Calculated properties

According to PET-OMAD-S (machine-learned potential), a neutral rhenium-site vacancy in Na₂Re₂AsP (space group P4mm) (biaxially strained by +3% in the (001) plane, supercell of 24 atoms, pure-element chemical potentials) has a defect formation energy of 0.09 eV.
At the LDA level, the (110) surface of MnCoNi2 (space group Pmmm) (3.9 Å film) (remark: not the ground state) shows a γ_surf of 2.65 J m⁻².
According to HSEsol, NaZnP (space group P4/nmm) has a calculated max. energy gap near EF of 1.737 eV and a calculated energy of the lowest unoccupied state relative to the highest occupied state of 1.737 eV.
At the PBE level, a neutral silicon-site vacancy (site 2 of 7) in Sn₅Si₇ (space group P3m1) (cell size N_atoms = 36) shows an average outward breathing displacement of the defect's nearest neighbours of -0.351 Å and a max. displacement of host atoms of 0.384 Å.
At the PBEsol level, the HfWO₄(010) surface (space group Pmmm) (thickness t = 17.1 Å) shows a γ_surf of 1.18 J m⁻².
At the MACE-MPA-0 (machine-learned potential) level, MoP₂ (space group C2/m) shows a ΔHf of -0.47 eV atom⁻¹.
According to r2SCAN, a neutral molybdenum-on-niobium antisite (site 2 of 2) in Nb₂Mo₄IrPt (space group Pm) (cell size N_atoms = 32) has an average outward breathing displacement of the defect's nearest neighbours of -0.016 Å and a max. displacement of host atoms of 0.087 Å.
According to PBEsol, the (001) surface of OsSe2 (space group Pa-3) (5.9 Å film) has a γ_surf of 1.31 J m⁻².
At the r2SCAN level, a neutral aluminum-site vacancy in IrCoAl₄ (space group P4/mmm) (24 atoms per supercell, pure elements as reference) (remark: doubtful: it includes the strain energy of another functional's geometry) shows a defect formation energy of 2.01 eV.
According to r²SCAN+rVV10, the O3-type NaCrS₂(11-20) surface (space group R-3m) (thickness t = 7.1 Å) has a magnetic moment of 0.75 μ_B/atom.
Experimentally, Bi2TeSe2 (skippenite, R-3m) has a density of 7.94 g/cm³ (calculated from X-ray cell). According to PBE+D3(BJ), Bi₂TeSe₂ (space group C2/m) has a lattice parameter along the a axis of 19.67 Å, a b-axis length of 4.216 Å, a lattice parameter c of 7.285 Å, a mass density of 7.811 g/cm3, a mean distance to the closest neighbouring atom of 2.938 Å and a conventional unit-cell parameter β of 97.99 deg.
At the r2SCAN level, tungsten substituting for molybdenum in MoReS₂Te₂ (space group Imm2) (1/4 substitution) shows a substitution energy E_sub of 0.47 eV.